Simulation summary

Calculations on a surface Co atom (bonded to 7 Si, and to Ti of the adsorbate; 0.5 Å below the adsorbate-free surface's top heavy atom) beside intact adsorbed TiI4 on bare CoSi2(111), ending in a Si-Co-Si trilayer (coverage 0.91 per nm²) with r2SCAN on r2SCAN+rVV10 geometries (remark: partly dissociated, with a bond stretched by over 18%; at best metastable, as a reacted form is lower) yield a Bader charge of Co (ground state) of -1.23 e and a Bader charge of Co (with the core hole, counting its charge) of -0.92 e.
With r2SCAN meta-GGA, we obtain for BeTe (space group F-43m, cubic) (stretched along [100], otherwise unconstrained) (remark: past the first instability in r2SCAN) a shortest Be-Te distance (among the unstrained crystal's neighbours, at the highest stress) of 2.85 Å and a longest Be-Te distance (among the unstrained crystal's neighbours, at the highest stress) of 2.85 Å.
Calculations on an O atom (bonded to 1 In and 2 Ga at 1.83 to 2.13 Å) in a-InGaO (In:Ga = 1:5) (pristine structure from quench run 6) with LAK on r2SCAN geometries (remark: such values missed their lab check; a learned potential made the glass) yield a quadrupole coupling C_Q of ¹⁷O of 5.80 MHz.
Calculations on GeTe (space group R3m, rhombohedral) (polar rhombohedral structure, in biaxial tension in (0001), equal strains in the plane, free along its normal) with r2SCAN meta-GGA yield a lowest phonon frequency (over a small supercell's wavevectors without the translations, negative if imaginary, at 2% biaxial strain) of 1.58 THz.